DFT (r2SCAN) predicts that Ru₃Ga₂Al₂ intermetallic [I4/mmm] has a bulk modulus of 200 GPa. r²SCAN+rVV10 gives K₂Sr₄Ti₅O₁₄Cl₂ [Fmm2] a bulk modulus of 83 GPa. DFT (r2SCAN) predicts that ReCo₈ intermetallic [I4/mmm] has a bulk modulus of 217 GPa. DFT (r2SCAN) predicts that FeNi₄Cd intermetallic [F4̄3m] has a bulk modulus of 170 GPa. r²SCAN+rVV10 gives Cu2HfI6 [Pc] a bulk modulus of 14 GPa. DFT (r2SCAN) gives Mg5Sn2 [Ibam] a bulk modulus of 47 GPa. DFT (r2SCAN) predicts that GdAl23TiGe5O48 [P1] has a bulk modulus of 190 GPa. DFT (r2SCAN) gives Cd5Be2O7 [C2] a bulk modulus of 128 GPa.